Simulation summary

r2SCAN+rVV10 run on amorphous As29S71 (at.%) (remark: a learned potential made the glass) finished: high-frequency dielectric constant = 5.81, ε(0) = 8.47
r2SCAN+rVV10 run on amorphous Ti48Al40Hf12 oxide (remark: a learned potential made the glass) finished: high-frequency dielectric constant = 4.31, ε(0) = 19.5
r2SCAN+rVV10 run on amorphous Si0.54Zr0.25Al0.21O0.74N0.77 (remark: a learned potential made the glass) finished: high-frequency dielectric constant = 4.04, ε(0) = 11.6
r2SCAN+rVV10 run on amorphous In2O3–Ga2O3–SnO2 (72.6 mol% In2O3, 16 mol% Ga2O3, 11.3 mol% SnO2) (remark: a learned potential made the glass) finished: high-frequency dielectric constant = 4.39, ε(0) = 16.7
r2SCAN+rVV10 run on amorphous (TiO2)0.773(Al2O3)0.147(La2O3)0.08 (remark: a learned potential made the glass) finished: high-frequency dielectric constant = 4.68, ε(0) = 24.2
r2SCAN+rVV10 run on amorphous As38Te26Se36 (at.%) (remark: a learned potential made the glass) finished: high-frequency dielectric constant = 10.7, ε(0) = 16.9
r2SCAN+rVV10 run on amorphous (CaO)0.5(SiO2)0.5 (remark: a learned potential made the glass) finished: high-frequency dielectric constant = 2.69, ε(0) = 8.56
r2SCAN+rVV10 run on amorphous (TiO2)0.48(ZrO2)0.29(SiO2)0.23 (remark: a learned potential made the glass) finished: high-frequency dielectric constant = 4.16, ε(0) = 17.4
r2SCAN+rVV10 run on amorphous As50Ga17Se33 (remark: a learned potential made the glass) finished: high-frequency dielectric constant = 10.4, ε(0) = 16.3
r2SCAN+rVV10 run on amorphous Si77Ti23 oxide (remark: a learned potential made the glass) finished: high-frequency dielectric constant = 2.51, ε(0) = 5.22
r2SCAN+rVV10 run on amorphous Hf67Si14Ba13Al6 oxide (remark: a learned potential made the glass) finished: high-frequency dielectric constant = 3.69, ε(0) = 15.0
r2SCAN+rVV10 run on amorphous Ge26Se43Te31 (remark: a learned potential made the glass) finished: high-frequency dielectric constant = 8.80, ε(0) = 12.9
r2SCAN+rVV10 run on amorphous Si57C43 (density 2.589 g/cm³) (remark: a learned potential made the glass) finished: high-frequency dielectric constant = 10.6, ε(0) = 15.3
r2SCAN+rVV10 run on amorphous Ta0.31Ti0.31Si0.17Te0.21Ox (remark: a learned potential made the glass) finished: high-frequency dielectric constant = 4.13, ε(0) = 16.8
r2SCAN+rVV10 run on amorphous O57.14In28.57Zn14.29 (remark: a learned potential made the glass) finished: high-frequency dielectric constant = 4.51, ε(0) = 14.6
r2SCAN+rVV10 run on amorphous (PbO)0.551(Nb2O5)0.232(Bi2O3)0.217 (remark: a learned potential made the glass) finished: high-frequency dielectric constant = 4.79, ε(0) = 27.9
r2SCAN+rVV10 run on amorphous (TiO2)0.648(Al2O3)0.099(ZrO2)0.198(SiO2)0.055 (remark: a learned potential made the glass) finished: high-frequency dielectric constant = 4.62, ε(0) = 20.8
r2SCAN+rVV10 run on amorphous (B2O3)0.351(SiO2)0.473(CaO)0.176 (remark: a learned potential made the glass; the cells have voids) finished: high-frequency dielectric constant = 2.24, ε(0) = 4.81
r2SCAN+rVV10 run on amorphous Si56B38Ca6 oxide (remark: a learned potential made the glass; the cells have voids) finished: high-frequency dielectric constant = 2.19, ε(0) = 4.02
r2SCAN+rVV10 run on amorphous Hf0.52Si0.32La0.16O1.396N0.349 (remark: a learned potential made the glass) finished: high-frequency dielectric constant = 4.05, ε(0) = 16.3
r2SCAN+rVV10 run on amorphous (In2O3)0.417(Ga2O3)0.25(GeO2)0.333 (remark: a learned potential made the glass) finished: high-frequency dielectric constant = 3.97, ε(0) = 13.6
r2SCAN+rVV10 run on amorphous Ge47As16Se37 (remark: a learned potential made the glass) finished: high-frequency dielectric constant = 14.0, ε(0) = 20.9
r2SCAN+rVV10 run on amorphous Zr0.88Y0.12Ox (remark: a learned potential made the glass) finished: high-frequency dielectric constant = 4.75, ε(0) = 25.3
r2SCAN+rVV10 run on amorphous Si46H35N19 at 1.956 g/cm³ (remark: a learned potential made the glass) finished: high-frequency dielectric constant = 6.25, ε(0) = 8.28